First-principles data

formula & case & theory & remark & electromechanical coupling kt² [%] \\
\hline
wurtzite AlN with Lu on 33.3% of the cation sites & (0001) film at +3% biaxial strain, one quasi-random Al32Lu16N48 cell & DFT (LDA) & the same calculation in r2SCAN+rVV10 missed its lab check & 31.9 \\
Y-substituted wurtzite Al$_{0.75}$Sc$_{0.25}$N (16.7% cation-site substitution) & zero pressure, one Al$_{28}$Sc$_{12}$Y$_{8}$N$_{48}$ SQS & DFT (LDA) & the same calculation in r2SCAN+rVV10 missed its lab check & 25.4 \\
Ga-substituted wurtzite Al$_{0.83}$Sc$_{0.17}$N (33.3% cation-site substitution) & zero pressure, one Al$_{24}$Ga$_{16}$Sc$_{8}$N$_{48}$ SQS & DFT-PBEsol & the same calculation in r2SCAN+rVV10 missed its lab check & 7.9 \\
P6_3mc AlN & (0001) film, equibiaxial strain -3% (tensile positive) & DFT-r2SCAN & the same calculation in r2SCAN+rVV10 missed its lab check & 2.6 \\
Mg-substituted wurtzite ZnO (33.3% cation-site substitution) & zero pressure, one Zn$_{32}$Mg$_{16}$O$_{48}$ SQS & DFT-PBEsol & not checked against measurements & 11.2 \\
La-substituted wurtzite AlN (16.7% cation-site substitution) & (0001) film, biaxial strain ε = 0%, one quasi-random cation arrangement in an Al$_{40}$La$_{8}$N$_{48}$ cell & DFT-r2SCAN & the same calculation in r2SCAN+rVV10 missed its lab check & 3.3 \\
wurtzite AlN co-doped with In (4.17% of cation sites) and Y (4.17% of cation sites) & zero pressure, one Al$_{44}$In$_{2}$Y$_{2}$N$_{48}$ SQS & DFT-HSE06 & the same calculation in r2SCAN+rVV10 missed its lab check & 7.7 \\
wurtzite GaN co-doped with Mg (8.33% of cation sites) and Sn (8.33% of cation sites) & zero pressure, one Ga$_{40}$Mg$_{4}$Sn$_{4}$N$_{48}$ SQS & DFT-HSE06 & not checked against measurements & 2.6 \\
wurtzite AlN co-doped with Be (4.17% of cation sites) and Zr (4.17% of cation sites) & zero pressure, one Al$_{44}$Be$_{2}$Zr$_{2}$N$_{48}$ SQS & DFT-PBEsol & the same calculation in r2SCAN+rVV10 missed its lab check & 9.0 \\
La-substituted wurtzite Al$_{0.67}$Sc$_{0.33}$N (8.33% cation-site substitution) & (0001) film, biaxial strain ε = -1%, one quasi-random cation arrangement in an Al$_{28}$Sc$_{16}$La$_{4}$N$_{48}$ cell & r2SCAN+rVV10 & this method missed its lab check & 13.7 \\
wurtzite AlN co-doped with Ca (33.3% of cation sites) and V (16.7% of cation sites) & zero pressure, one Al$_{24}$Ca$_{16}$V$_{8}$N$_{48}$ SQS & DFT-r2SCAN & the same calculation in r2SCAN+rVV10 missed its lab check & 1.7 \\
wurtzite AlN with Mg on 8.33% of the cation sites and Ti on 8.33% of the cation sites & (0001) film at +1% biaxial strain, one quasi-random Al40Mg4Ti4N48 cell & r2SCAN+rVV10 & this method missed its lab check & 13.3 \\